r2SCAN meta-GGA run on HfZrO4 in Pc, Ag on Hf's site, net spin 1 μB at charge -2 and 0 μB at charge -3 (remark: such values missed their lab check) finished: Franck–Condon relaxation energy in charge state -2 after a vertical transition from charge state -3 = 0.89 eV, S_HR in charge state -2, from the geometry of charge state -3 = 18, ħΩ (charge -2, -2/-3 configuration coordinate) = 42 meV, Franck–Condon relaxation energy in charge state -3 after a vertical transition from charge state -2 = 0.94 eV, S_HR in charge state -3, from the geometry of charge state -2 = 20, ħΩ (charge -3, -2/-3 configuration coordinate) = 41 meV
r2SCAN meta-GGA run on Sb interstitial in a-SiBCN with 8% H, q = +4, midgap Fermi level, mean over the most stable site in each supercell (remark: not checked against measurements; the glass is a bond-switching model; the guest binds to a flaw of the glass in some cells; the glass settled further in some cells) finished: E_sol (ref. bulk Sb) = 6.02 eV, solution energy with a gas-phase Sb atom as reference = 3.48 eV
LAK with a full core hole on r²SCAN geometries run on a-Ga-Zn-O (cation ratio Ga:Zn = 1:2), O atom (neighbours Ga at 1.81 Å (which has 3 O), Ga at 1.85 Å (4 O), Zn at 1.92 Å (3 O); 2.54 Å from the defect) at an O vacancy (charge 0; the missing O was bonded to 3 Ga and 1 Zn; nearest metals Ga at 1.6 Å, Ga at 1.7 Å, Ga at 2.1 Å, Zn at 2.4 Å and Ga at 3.1 Å), 1 eV smearing, energy calibration from the experimental ZnO peak position (remark: such values missed their lab check; a learned potential made the glass) finished: leading-edge position of the O K-edge XAS at σ_abs = 0.25 Mb = 532.35 eV, O K-edge absorption centroid position in the 528–548 eV window = 539.05 eV, energy of the 1st of 5 peaks in the oxygen K-edge X-ray absorption spectrum = 534.5 eV, position of the 2nd of 5 oxygen K-edge absorption peaks = 536.7 eV, O K-edge absorption peak energy (3rd of 5 peaks) = 539.0 eV, location of the 4th of 5 maxima in the O K-edge absorption cross-section = 542.6 eV
DD-r²SCAN run on rutile germanium dioxide, Tc substituting for Ge (Tc_Ge), spin magnetic moments of 3 and 2 μB in charge states 0 and -1, respectively finished: configuration coordinate displacement ΔQ for the 0/-1 transition = 0.84 amu^½ Å, ΔR_max between charge states 0 and -1 = 0.05 Å
RPBE//rev-vdW-DF2 run on SiH2I adsorbed on Co/Si-terminated CoSi(100) precovered with 3.2 Me-amd per nm², 1.56 nm² cell, Me-amd: N,N'-dimethylacetamidinate (remark: the same calculation in rev-vdW-DF2 missed its lab check on clean surfaces; the layer has a lower arrangement that the search missed; the clean surface's cell may differ in width) finished: adsorption energy relative to that on the clean surface (positive = destabilized) = 1.67 eV
HISS run on regular Si atom (as a self-trapping site) near the interface of HfO2/nitrided SiO2 on Si(001), 1.2 Å into the amorphous SiO2 from interface 2, the first interface of SiO2 with HfO2, at a site bonded to 4 O, Fermi level at the VBM of Si (remark: one site in one model; not checked against measurements) finished: formation energy from the neutral site as built, charge 0 = 0.00 eV
DD-PBE0 on HSE06 geometries run on α-Al2O3 in R-3c, interstitial Ir, charge 0, spin 1/2, about C1 symmetry, nucleus: O with 3 Al at 1.84 to 1.88 Å and 1 Ir at 2.01 Å, 2.01 Å from the atom with the most spin (remark: this charge is never the stable one) finished: isotropic hyperfine parameter a for ¹⁷O = -28.0 MHz, ¹⁷O anisotropic HFCC A_aniso (A∥ = A_iso + 2A_aniso) = -10.7 MHz, e²qQ/h for ¹⁷O = -3.97 MHz, spin density integrated over the atom's Voronoi cell = 0.055 electrons
rev-vdW-DF2 run on SiH3N(CH3)2(ad) → SiH2N(CH3)2(ad) + H(ad) on RuSi(110) (CsCl prototype, Ru/Si-terminated) with N(CH3)2 precoverage 4.1 nm⁻², in-plane cell area 0.97 nm² (remark: this method missed its lab check on clean surfaces' barriers; the surface itself rearranges; the layer rearranges into a higher form than its reference, and a lower one may exist; a pose with a barely broken bond is lower; an adsorbed state may be short-lived; an earlier saddle may be higher) finished: activation energy from the adsorbed reactant = 0.07 eV
binary-encounter-Bethe (BEB) theory on Hartree-Fock orbitals with an ωB97M-V threshold run on gaseous ZrOF2, name: difluorooxozirconium (remark: not checked against measurements) finished: electron-impact total ionization cross section (TICS) at 12 eV = 0.0437 Å², electron-impact total ionization cross section (TICS) at 15 eV = 0.450 Å², electron-impact total ionization cross section (TICS) at 20 eV = 1.56 Å²
r²SCAN+rVV10 run on Si0.5Ge0.5(100)-(2×1), with one H on each dimer atom, etch step (*Si)GeF3 + HF(g) → *SiH + GeF4(g) (HF breaking the last Ge-Si back bond; once the site has reacted with 2 HF), at the Ge that starts bonded to F at 1.73, F at 1.75, F at 1.75 and Si at 2.39 Å, whose 2.39 Å bond breaks, 1.22 nm² cell (remark: not checked against measurements; one random arrangement of the alloy) finished: reactant adsorption energy (negative if bound) = -0.46 eV
r²SCAN+rVV10 run on single Co adatom on the Cu(111) surface alloy with 25 at.% Ga in the outermost layer (remark: the added element's arrangement is assumed) finished: nearest-neighbour distance to Cu at the preferred adsorption site = 2.37 Å, vertical distance above the outermost atom of the clean surface, at the minimum-energy site = 1.66 Å, atoms-in-molecules (AIM) charge at the lowest-energy site = 0.23 e, absolute Hirshfeld spin moment of the adatom at its most stable site = 2.12 μ_B
binary-encounter-Bethe (BEB) theory on G0W0 levels//ωB97X-D3(BJ) run on gaseous IrCp(CO)(PF3), name: carbonyl(cyclopentadienyl)(trifluorophosphine)iridium (remark: not checked against measurements) finished: Maxwellian electron-impact ionization rate coefficient at T_e = 2 eV = 1.1e-15 m³/s, Maxwellian electron-impact ionization rate coefficient at T_e = 3 eV = 6.9e-15 m³/s, Maxwellian electron-impact ionization rate coefficient at T_e = 5 eV = 3.8e-14 m³/s, Maxwellian electron-impact ionization rate coefficient at T_e = 10 eV = 1.8e-13 m³/s
HSE06 hybrid DFT run on alpha-quartz SiO2 in P3221, S on O's site next to interstitial Na, charge 0, spin 1/2, about C1 symmetry, nucleus: O with 2 Si at 1.59 to 1.69 Å, 1.69 Å from the atom with the most spin finished: integrated p spin density inside the atomic PAW sphere = 0.053 electrons
DFT (PBEsol) run on tungsten in Im-3m, silver as a solute on the (110) face, (5 4 -1) vicinal slab, no reconstruction, steps ∥ [1-11], terraces 11.6 Å across, 1 step-bound Ag adatom/8.2 Å of step (remark: converged only to about 0.04 eV) finished: ΔΦ relative to the clean surface = -0.08 eV
r²SCAN+rVV10//rev-vdW-DF2 run on reaction Ru(PhEt)(chd)* + O* → Ru(chd)* + cyclo[C(CH2CH3)CH(O)CHCHCHCH]* on Ru(10-15) precovered with 5.9 O per nm², 1.69 nm² cell, PhEt: ethylbenzene, chd: 1,3-cyclohexadiene (remark: the same calculation in rev-vdW-DF2 missed its lab check on clean surfaces' barriers; a bond is so stretched that an adsorbate may be little more than its pieces; the layer rearranges into a higher form than its reference, and a lower one may exist; the search may have missed a lower arrangement of the layer; the barrier may be too low, as DFT didn't follow the whole path; only an estimate, as no saddle converged) finished: activation energy E_a (reference: reactants adsorbed separately) = 1.46 eV
LAK on r²SCAN geometries run on amorphous In-Ga-Zn oxide (In:Ga:Zn = 5:1:3), O atom (bonded to 1 In and 3 Zn; 2.63 Å from the defect) at interstitial H (charge -1; as H on metal; nearest metals In at 1.8 Å, In at 2.0 Å, Zn at 2.5 Å, Zn at 2.7 Å and In at 2.9 Å) (remark: such values missed their lab check; a learned potential made the glass; usually not the lowest form at this charge) finished: electric quadrupole coupling constant C_Q of the O-17 nucleus = 2.58 MHz
r²SCAN ΔSCF on r²SCAN+rVV10 geometries run on anatase TiO2(001) hydroxylated to 4.7 terminal OH groups/nm², surface Ti atom (bonded to 6 O; 1.5 Å below the adsorbate-free surface's top heavy atom) beside the adsorbed product of the step O-H* + Ti(OMe)4 → O-Ti(OMe)3* + MeOH, at a coverage of 0.78/nm² (remark: its lab check passed, but had no case like this; the real surface's full reconstruction is left out; the product may have lower forms; less sure, as electrons probably drifted into a level that the hole pulls down; less sure for a transition metal in a compound) finished: Ti 2p3/2 binding energy shift relative to the substrate peak = 0.03 eV, Ti 2p3/2 XPS shift due to final-state effects, measured from the substrate's own peak = 0.17 eV
DFT (PBEsol) run on diamond-cubic germanium, Si–Si defect pair (Si_Ge–Si_Ge), in the 0 charge state with D3d point symmetry, at the experimental lattice finished: Si–Si bond length at the defect (64-site supercell, single k-point) = 2.372 Å
r²SCAN-D4//ωB97X-D3(BJ) run on the reactant complex of the gas-phase ligand exchange Cu(P(CH3)3)(acac) + Si2H6 → CuH(P(CH3)3) + CH3C(O)CHC(CH3)OSiH2SiH3, singlet; acac: acetylacetonate (remark: not checked against measurements) finished: enthalpy at 298 K with respect to the infinitely separated reactants = -25.8 kJ/mol
ωB97M-V/SMD//B3LYP-D4 run on NH3-assisted hydrolysis of the Ge–Si bond in the SiGe cluster model Ge(OH)3-SiH3 in aqueous solution, associative pathway, 3 additional explicit waters, etchant concentration 1 mol/L (remark: this method missed its lab check; ωB97M-V's barriers for Ge and SiGe are far above those from measured etch rates) finished: ΔG‡ component at 25 °C from the electronic energy in vacuum = 73.9 kJ/mol, continuum solvation component of the Gibbs free energy barrier at 25 °C = -14.4 kJ/mol, ΔZPE‡ at 25 °C = 7.4 kJ/mol, finite-temperature enthalpy correction to the Gibbs free energy barrier (without ZPVE) at 25 °C = -1.3 kJ/mol, activation entropy term −TΔS‡ at 25 °C = 55.2 kJ/mol
HSE06 hybrid DFT run on monoclinic hafnium oxide in P21/c, W–S defect pair (W_Hf–S_O), charge +1, spin 1/2, on the O site with 4 Hf at a mean 2.20 Å, about C1 symmetry, nucleus: S with 1 W at 2.27 Å and 3 Hf at 2.44 to 2.50 Å, part of the defect, 2.27 Å from the atom with the most spin (remark: the isotropic part lacks core polarization) finished: isotropic ³³S hyperfine constant = -7.57 MHz, ³³S axial hyperfine coupling constant b (where A∥ = a + 2b) = 2.91 MHz
RPBE//rev-vdW-DF2 run on reaction Al(CH3CH(CH2)CH3)3(g) + 1/2 [Cu(iPr-amd)]2(g) → CuAl(s) + HiPr-amd(g) + 3 CH3C(CH2)CH3(g) + H2(g), HiPr-amd: N,N'-diisopropylacetamidine, iPr-amd: N,N'-diisopropylacetamidinate (remark: this method missed its lab check, putting depositions too far uphill) finished: reaction energy without zero-point or thermal corrections = 0.11 eV, Δ_rG at 200 °C, p_i = 1 bar for every gas = -2.87 eV, Δ_rG at 300 °C, p_i = 1 bar for every gas = -3.42 eV, Δ_rG at 400 °C, p_i = 1 bar for every gas = -3.97 eV
HSE06 hybrid DFT run on hexagonal La2O3 in P-3m1, Ti on La's site, net spin 0 μB at charge -1 and 1 μB at charge -2 (remark: the spin is unsure; a lower electronic state was found; such values missed their lab check) finished: Franck–Condon relaxation energy in charge state -1 after a vertical transition from charge state -2 = 1.04 eV, S_HR in charge state -1, from the geometry of charge state -2 = 29, ħΩ (charge -1, -1/-2 configuration coordinate) = 30 meV, Franck–Condon relaxation energy in charge state -2 after a vertical transition from charge state -1 = 0.97 eV, S_HR in charge state -2, from the geometry of charge state -1 = 32, ħΩ (charge -2, -1/-2 configuration coordinate) = 24 meV
r²SCAN+rVV10 run on Zr adatom on free-standing 1L 1H-WS2 with one top-face S atom exchanged for O (remark: this method missed its lab check) finished: E_TS − E_free atom for penetration through the sheet = 0.47 eV, energy of the penetration transition state referenced to bulk Zr = 6.43 eV, transition-state energy for passing through the sheet, relative to an adatom on the pristine sheet = 2.69 eV
harmonic transition-state theory on rev-vdW-DF2 run on reaction AlH(hfac)* → Al(hfac)* + H* on Ir(111), hfac: hexafluoroacetylacetonate (remark: this method missed its lab check on barriers; a bond is so stretched that an adsorbate may be little more than its pieces; no saddle was found on the path) finished: log10(k_f/s⁻¹) at 200 °C = 12.2, log10(k_f/s⁻¹) at 300 °C = 12.5, log10(k_f/s⁻¹) at 400 °C = 12.7
r2SCAN meta-GGA run on amorphous In-Ga-Zn oxide (In:Ga:Zn = 3:2:1), O atom (bonded to 2 In and 1 Ga at 1.84 to 2.14 Å), defect-free, quenched sample 6 (remark: such values missed their lab check; a learned potential made the glass) finished: electric quadrupole coupling constant C_Q of the O-17 nucleus = 5.58 MHz, EFG asymmetry parameter η = 0.36
DFT (PBEsol) run on diffusion of the interstitial C along the Σ5 (310)[001] symmetric tilt grain boundary in θ-CuAl2 (remark: not checked against measurements; some host atoms leave their sites in the lowest form) finished: activation energy for migration along [001] = 0.50 eV, activation energy for migration along [1-30] = 1.91 eV, lowest activation energy for migration along the boundary minus that in the bulk = -0.22 eV, migration barrier in the easiest direction minus the bulk's, plus the segregation energy = -0.49 eV
harmonic transition-state theory on r²SCAN+rVV10//rev-vdW-DF2 run on reaction Rh(CH2CHCHCH2)(Cp)* + O* → Rh(Cp)* + CH2CHCHCH2O* on Rh(211) precovered with 7.9 O per nm², in-plane cell area 1.78 nm² (remark: the same calculation in rev-vdW-DF2 missed its lab check on clean surfaces' barriers; the layer rearranges into a higher form than its reference, and a lower one may exist; the slab's lower magnetic state isn't used; may be too fast, as any rise to the separated fragments isn't counted) finished: log10 of the forward rate constant in site⁻¹ s⁻¹ at 200 °C and unit coverages = -8.7, log10 of the forward rate constant in site⁻¹ s⁻¹ at 300 °C and unit coverages = -4.7, log10 of the forward rate constant in site⁻¹ s⁻¹ at 400 °C and unit coverages = -1.8
LAK on r²SCAN geometries run on a-Ga-Zn-O (cation ratio Ga:Zn = 5:1), O atom (bonded to 3 Ga; 2.63 Å from the defect) at an O vacancy holding one H (charge +1; as H on metal; the missing O was bonded to 3 Ga; nearest metals Ga at 1.8 Å, Ga at 2.1 Å, Ga at 2.9 Å, Ga at 3.1 Å and Ga at 3.7 Å) (remark: such values missed their lab check; a learned potential made the glass; includes a lasting rearrangement of the glass) finished: electric quadrupole coupling constant C_Q of the O-17 nucleus = 5.20 MHz
LAK on r²SCAN geometries run on amorphous phase of InGaZnO4 (270 K/ps quench), H atom (neighbours Zn at 1.69 Å (which has 4 O), In at 1.94 Å (5 O); nearest O at 2.39 and 2.48 Å) at an O vacancy with one H 3.0 Å away (charge 0; as H on metal; the missing O was bonded to 1 In, 1 Ga and 1 Zn; the metals nearest to the vacant site are Zn at 1.7 Å, In at 2.1 Å, Ga at 2.5 Å, Zn at 3.2 Å and Zn at 3.5 Å) (remark: a learned potential made the glass; this form is never the stable one in HSE06) finished: atomic s spin population ρ_s in the PAW sphere = 0.002 electrons
r2SCAN meta-GGA run on Al3Ir in P63/mmc, free-standing 0.21 nm thick (11-20) film, 1 atomic layer, 300 K, current along [0001] (remark: not checked against measurements; partly reconstructed from the ideal cut) finished: ballistic electrical conductance per unit transverse length = 2.17 G₀/nm, ballistic electrical conductance divided by cross-section area = 0.786 ×10¹⁵ S/m², ballistic conductance per unit area relative to bulk = 2.36, electrical conductivity normalized to the bulk value for the same constant relaxation time = 2.08
r2SCAN meta-GGA run on amorphous In-Ga-Zn-O (In:Ga:Zn = 1:1:2), Ga atom (bonded to 4 O; 3.65 Å from the defect) at an O vacancy with one H 3.1 Å away (charge -1; as H on metal; the missing O was bonded to 2 Ga and 1 Zn; the metals nearest to the vacant site are In at 1.8 Å, Zn at 2.1 Å, Ga at 2.7 Å, In at 3.0 Å and Ga at 3.1 Å) (remark: not checked against measurements; a learned potential made the glass; it may ionize in a larger cell; metals trap two of the electrons, and in HSE06 such forms are almost never as stable as charge +1; without the cell's charged background, about 0.2 eV higher per unit of positive charge; with the core hole its sign may differ) finished: ΔE_B(Ga 1s, initial state) with respect to the pristine-film Ga average = 0.77 eV, change in the atom's initial-state Ga 1s binding energy on introducing the defect = -0.03 eV